Simulation summary

DFT (r2SCAN) run on tetragonal TaAs (space group I41md, tetragonal), isolated 1.17 nm thick (001) slab, 8 atomic layers thick, inequivalent surfaces, Ta-terminated top covered by an ordered nitrogen overlayer at 8.4 atoms nm⁻², T = 300 K, current ∥ the less conductive in-plane ⟨100⟩ axis (remark: not checked against measurements) finished: ballistic electrical conductance per unit transverse length = 4.97 G₀/nm, ballistic conductance normalised to cross-sectional area = 0.328 ×10¹⁵ S/m², (G_bal/A)/(G_bal/A)_bulk = 8.04, CRTA conductivity divided by the bulk value at identical τ = 5.58
PBEsol on rescaled r²SCAN geometries run on hexagonal MoP (space group P-6m2, hexagonal), isolated 1.13 nm thick (11-20) slab, slab of 7 atomic layers, ordered Cl adlayer (5.6 atoms/nm²) on the top surface, 300 K, transport along [0001] (remark: not checked against measurements; functionals differ widely on its moments; the adsorbed atoms are so close that they probably repel and overlap) finished: ballistic electrical conductance per unit transverse length = 7.96 G₀/nm, ballistic conductance normalised to cross-sectional area = 0.548 ×10¹⁵ S/m², (G_bal/A)/(G_bal/A)_bulk = 0.723, CRTA conductivity divided by the bulk value at identical τ = 0.332, fraction of the ballistic conductance carried by the more conductive spin channel = 51 %
PBEsol + non-self-consistent spin-orbit coupling on rescaled r²SCAN geometries run on tetragonal Pt2Si (space group I4/mmm, tetragonal), isolated 1.22 nm thick (112) slab, at 300 K, for charge transport in the [1-10] direction in a slab of 6 atomic planes (remark: not checked against measurements) finished: ballistic electrical conductance per unit transverse length = 5.82 G₀/nm, ballistic conductance normalised to cross-sectional area = 0.370 ×10¹⁵ S/m², (G_bal/A)/(G_bal/A)_bulk = 0.719, CRTA conductivity divided by the bulk value at identical τ = 0.360
PBEsol on rescaled r²SCAN geometries run on cubic W (space group Im-3m, cubic), isolated 1.12 nm thick (110) slab, slab of 5 atomic layers, ordered O adlayer (7 atoms/nm²) on the top surface, 300 K, transport along [001] (remark: not checked against measurements) finished: ballistic electrical conductance per unit transverse length = 12.0 G₀/nm, ballistic conductance normalised to cross-sectional area = 0.831 ×10¹⁵ S/m², (G_bal/A)/(G_bal/A)_bulk = 0.840, CRTA conductivity divided by the bulk value at identical τ = 0.590, ballistic conductance relative to the clean film along the same crystal direction = 0.648